First-principles data

We ran r2SCAN+D4 on ThCaIBr5 (P1, No. 1) and found that its energy of mixing ΔE_mix (reference states: CaThI6 and CaThBr6, both in space group C2/m) is 1.075 meV per atom.